Calculated properties

monoclinic NbOI<sub>3</sub> (#5), Mo<sub>Nb</sub> defect, 1 out of 6
functional: SCAN+rVV10
remark: doubtful: it includes the strain energy of another functional's geometry
ΔE<sub>sub</sub>: 2.17 eV

cubic Pt<sub>7</sub>Cu (#225), Al<sub>Cu</sub> defect, 1 out of 4
functional: DFT (PBEsol)
remark: doubtful
ΔE<sub>sub</sub>: -2.45 eV

orthorhombic WMo<sub>3</sub>CrC<sub>5</sub> (#38), Cu<sub>Cr</sub> defect, 1 out of 5
functional: hybrid DFT (HSE06)
ΔE<sub>sub</sub>: 3.04 eV

thortveitite-type In<sub>2</sub>Ge<sub>2</sub>O<sub>7</sub> (#12), W<sub>In</sub> defect, 1 out of 6
functional: DFT (PBEsol)
remark: doubtful
ΔE<sub>sub</sub>: 1.53 eV

Na2AgP (Cmcm), Pb substituting for Na, 1 in 16
functional: DFT-LDA
remark: doubtful: it includes the strain energy of another functional's geometry
ΔE<sub>sub</sub>: 1.38 eV

hexagonal ordered TaSe<sub>1.5</sub>Te<sub>0.5</sub> (#187), Cl<sub>Se</sub> defect (site 3 of 3), 1 out of 18
functional: SOGGA
remark: doubtful: it includes the strain energy of another functional's geometry
ΔE<sub>sub</sub>: -0.77 eV

BaPdSiGe2 (I4mm), In_Ge defect, substituted fraction x = 1/10
functional: DFT (r2SCAN)
ΔE<sub>sub</sub>: 0.16 eV

B1 InN, Fe<sub>In</sub> defect, 1 out of 16
functional: DFT (PBEsol)
ΔE<sub>sub</sub>: 1.43 eV

rhombohedral SnS<sub>2</sub> (#166), Ti<sub>Sn</sub> defect (site 1 of 2), 1 out of 12
functional: hybrid DFT (HSE06)
remark: doubtful: it includes the strain energy of another functional's geometry
ΔE<sub>sub</sub>: -2.42 eV

monoclinic YSc<sub>4</sub>AlN<sub>6</sub> (#6), Sn<sub>Sc</sub> defect (site 4 of 4), 1 out of 16
functional: MACE-MPA-0 (machine-learned potential)
ΔE<sub>sub</sub>: 4.64 eV

tetragonal MgC<sub>2</sub> (#136), Au<sub>Mg</sub> defect, 1 out of 16
functional: DFT (PBEsol)
ΔE<sub>sub</sub>: 3.37 eV

tetragonal Mg<sub>2</sub>Ge (#129), Cd<sub>Mg</sub> defect (12-fold site), 1 out of 16
functional: SOGGA11
ΔE<sub>sub</sub>: 0.52 eV

A15 Mo<sub>3</sub>Ir, Cd<sub>Mo</sub> defect, 1 out of 24
functional: optB88-vdW
remark: doubtful: it includes the strain energy of another functional's geometry
ΔE<sub>sub</sub>: 1.38 eV

orthorhombic MgZn<sub>3</sub>Si<sub>2</sub>O<sub>8</sub> (#44), Au<sub>Mg</sub> defect, 1 out of 4
functional: DFT-LDA
remark: doubtful: it includes the strain energy of another functional's geometry
ΔE<sub>sub</sub>: 7.88 eV

L12 FePd<sub>3</sub> (#221), Ir<sub>Fe</sub> defect, 1 out of 8
functional: SevenNet-0 (machine-learned potential)
ΔE<sub>sub</sub>: 1.12 eV

Ca2Pt3PdZn4 (C222), Cu substituting for Zn (site 2 of 3), 1 in 12
functional: DFT (PBEsol)
remark: doubtful: it relaxed to a cell whose proportions differ from the given one's by over 8%
ΔE<sub>sub</sub>: 0.65 eV